Compound, Symmetry, Method, D_calc [g/cm³], E_compound − E_competing phases [meV per atom], E_coh [eV/atom], N(E_F) [per eV per atom], expt.
Al8C3N4, No. 166, r2SCAN meta-GGA, 3.10, 115, 5.57, 0.09, density = 3.05 g/cm³